Calculated properties

sublimation Ag3(C8H10F3N2)3(s) → Ag3(C8H10F3N2)3(g) (C8H10F3N2 has SMILES CC(C)(C)c1cc(C(F)(F)F)[n-]n1), P21/c molecular crystal, primitive cell of 4 formula units, disorder represented by an ordered model | r2SCAN+rVV10//rev-vdW-DF2 (remark: the same calculation in rev-vdW-DF2 missed its lab check on differences between like compounds) | vibrationless sublimation energy Δ_subE at 0 K: 210.5 kJ/mol | enthalpy of sublimation at 298 K, estimated as the static sublimation energy minus 2RT: 205.5 kJ/mol
sublimation Os2(C5H4Me)2(CO)4(s) → Os2(C5H4Me)2(CO)4(g), hypothetical molecular crystal isostructural with its ruthenium counterpart, space group P21/c, 2 formula units per primitive cell | rev-vdW-DF2 (remark: this method missed its lab check on differences between like compounds; this functional's sublimation energies depend on the pseudopotentials) | vibrationless sublimation energy Δ_subE at 0 K: 144.5 kJ/mol | solid-to-gas enthalpy change at 298 K: 139.5 kJ/mol | energy cost of breaking up the lattice into free molecules without geometry relaxation: 151.2 kJ/mol | molecular relaxation energy (gas-phase minimum minus isolated molecule at its crystal geometry): -6.7 kJ/mol
sublimation 1/2 Al2(C6H14NO)2(Me)4(s) → AlC8H20NO(g) (C6H14NO has SMILES CC(C)N([O-])C(C)C), molecular crystal, space group P-1, Z = 1 in the primitive cell | r2SCAN+rVV10//rev-vdW-DF2 (remark: the same calculation in rev-vdW-DF2 missed its lab check on differences between like compounds) | vibrationless sublimation energy Δ_subE at 0 K: 155.3 kJ/mol | solid-to-gas enthalpy change at 298 K: 150.3 kJ/mol
solid Fe(C16H22Si2) (C16H22Si2 has SMILES C=C([Si](C)(C)[c-]1cccc1)[Si](C)(C)[c-]1cccc1), molecular crystal in the P21/c structure, primitive cell of 4 formula units | PBE0-D4//rev-vdW-DF2 (remark: the same calculation in rev-vdW-DF2 missed its lab check on differences between like compounds) | vibrationless sublimation energy Δ_subE at 0 K: 101.8 kJ/mol | enthalpy of sublimation at 298 K, estimated as the static sublimation energy minus 2RT: 96.8 kJ/mol | van der Waals (D4) contribution to the static-lattice sublimation energy: 118.9 kJ/mol
solid Ba(diglyme)2(C2H12B2N)2 (C2H12B2N has SMILES [BH3-][N+]([BH3-])(C)C), molecular crystal in the P21/c structure, primitive cell of 4 formula units | rev-vdW-DF2 (remark: this method missed its lab check on differences between like compounds; this functional's sublimation energies depend on the pseudopotentials) | vibrationless sublimation energy Δ_subE at 0 K: 187.8 kJ/mol | enthalpy of sublimation at 298 K, estimated as the static sublimation energy minus 2RT: 182.8 kJ/mol | energy cost of breaking up the lattice into free molecules without geometry relaxation: 213.2 kJ/mol | molecular relaxation energy (gas-phase minimum minus isolated molecule at its crystal geometry): -25.4 kJ/mol
solid Pd(C11H11N2)(acac) (C11H11N2 has SMILES Cc1cc(C)c(-c2ccccn2)[n-]1), molecular crystal in the P21/c structure, primitive cell of 8 formula units | r2SCAN-D4//rev-vdW-DF2 (remark: the same calculation in rev-vdW-DF2 missed its lab check on differences between like compounds) | vibrationless sublimation energy Δ_subE at 0 K: 143.1 kJ/mol | enthalpy of sublimation at 298 K, estimated as the static sublimation energy minus 2RT: 138.1 kJ/mol | van der Waals (D4) contribution to the static-lattice sublimation energy: 86.5 kJ/mol
sublimation of BiF5, chain structure, space group I4/m, 1 formula unit per primitive cell | PBE0-D4//rev-vdW-DF2 (remark: the same calculation in rev-vdW-DF2 missed its lab check on differences between like compounds; the crystal's bond lengths may be wrong, to judge by measurements) | vibrationless sublimation energy Δ_subE at 0 K: 106.5 kJ/mol | solid-to-gas enthalpy change at 298 K: 101.8 kJ/mol | van der Waals (D4) contribution to the static-lattice sublimation energy: 53.8 kJ/mol
solid Cr(C7H5F3)(C7H5N) (C7H5F3 has SMILES FC(F)(F)c1ccccc1, C7H5N has SMILES N#Cc1ccccc1), molecular crystal in the P21/c structure, primitive cell of 4 formula units | r2SCAN+rVV10//rev-vdW-DF2 (remark: the same calculation in rev-vdW-DF2 missed its lab check on differences between like compounds) | vibrationless sublimation energy Δ_subE at 0 K: 123.1 kJ/mol | solid-to-gas enthalpy change at 298 K: 117.8 kJ/mol
solid Pd(C11H5F6N2)(acac) (C11H5F6N2 has SMILES FC(F)(F)c1cc(C(F)(F)F)c(-c2ccccn2)[n-]1), molecular crystal in the P-1 structure, primitive cell of 2 formula units | PBE0-D4//rev-vdW-DF2 (remark: the same calculation in rev-vdW-DF2 missed its lab check on differences between like compounds) | vibrationless sublimation energy Δ_subE at 0 K: 143.7 kJ/mol | solid-to-gas enthalpy change at 298 K: 138.7 kJ/mol | van der Waals (D4) contribution to the static-lattice sublimation energy: 147.7 kJ/mol
Cu4(O2CCF3)4 sublimation to CuC2F3O2 vapor (per 1/4 mol of Cu4(O2CCF3)4), P21/c molecular crystal, primitive cell of 4 formula units, disorder represented by an ordered model | r2SCAN-D4//rev-vdW-DF2 (remark: the same calculation in rev-vdW-DF2 missed its lab check on differences between like compounds) | vibrationless sublimation energy Δ_subE at 0 K: 283.7 kJ/mol | enthalpy of sublimation at 298 K, estimated as the static sublimation energy minus 2RT: 278.8 kJ/mol
solid Fe(C5H3BrI)(C5H5) (C5H3BrI has SMILES Brc1c[cH-]cc1I), crystalline molecular solid of P212121 symmetry, 4 formula units per primitive unit cell | PBE0-D4//rev-vdW-DF2 (remark: the same calculation in rev-vdW-DF2 missed its lab check on differences between like compounds) | vibrationless sublimation energy Δ_subE at 0 K: 94.8 kJ/mol | solid-to-gas enthalpy change at 298 K: 90.5 kJ/mol | van der Waals (D4) contribution to the static-lattice sublimation energy: 100.1 kJ/mol